DFT-HSE06 predicts that Ba₂ZnBi₂ in Ibam, orthorhombic has a calculated Eg^dir of 0.82 eV.

DFT-r2SCAN predicts that Ti₂VMnAs₂ in P4̄m2, tetragonal has a maximum atomic magnetic moment μ_max of 2.86 Bohr magnetons, a magnetization of 0.00 T, a Fermi-level spin polarization magnitude of 0.0 % and a ferromagnetic stabilization energy relative to the lowest competing magnetic order of -12 meV per magnetic atom.

DFT-r2SCAN predicts that NaLuTe₂ in P6₃/mmc, hexagonal has a volumetric mass density of 5.99 g/cm3 and a cohesive energy of 3.95 eV/atom.

r2SCAN+rVV10 predicts that Mg₂NBr in R3̄m, rhombohedral has a magnetic moment of 0.00 μ_B/atom.

HSEsol gives KScCl₃ in P6₃/mmc, hexagonal a ΔHf of -2.12 eV/atom.

DFT-PBE predicts that Co₂SnGeTe₂ in P2₁, monoclinic has a volumetric mass density of 7.95 g/cm3, an energy above the convex hull of competing phases of 48 meV per atom and a cohesive energy of 3.81 eV/atom.

derived from r2SCAN and from AFQMC on cohesion (with the RPA's size correction) predicts that NaSi₂N₃ in Cmc2₁, orthorhombic has a volumetric cohesive energy from auxiliary-field quantum Monte Carlo of 0.514 eV/Å³.

DFT-r2SCAN gives Mg₂SiS₄ in I4̄2m, tetragonal a V/N of 23.5 Å³/atom.

DFT-r2SCAN predicts that VF₄ in P2₁/c, monoclinic (bands: r2scan) has a bandwidth W of the frontier d band of 0.91 eV, a maximum hopping amplitude t_max of the frontier d bands of 0.111 eV, a number of dimensions spanned by the strong hopping paths of 2 and an on-site energy spread within the frontier d manifold of 0.00 eV.

r2SCAN+U, with Gd³⁺ and U = 5 eV predicts that Gd₃Co₁₃Ni₂ in P6/mmm, hexagonal (U: 5, valence: 3) has a band gap calculated using r²SCAN+U with explicit 4f electrons of 0.00 eV.

DFT-r2SCAN predicts that gamma-Be₂(BO₃)F has an optical dielectric constant calculated with r2SCAN of 2.21.

DFT-r2SCAN predicts that Ra₃Fe₄O₈Cl₂ in C2/m, monoclinic has a calculated VBM–CBM gap of 2.58 eV.